formula, functional, remark, dissociation energy at 0 K [eV]
breakup of the free SiH₂(NH₂)⁻ ion into separated SiH₂ and NH₂⁻ fragments, ωB97M-V//ωB97X-D3(BJ), not checked against measurements, 3.71
gas-phase fragmentation of the RhBr(CO)₂⁻ anion to Rh(CO)₂⁻ and atomic bromine, ωB97M-V//ωB97X-D3(BJ), not checked against measurements, 3.53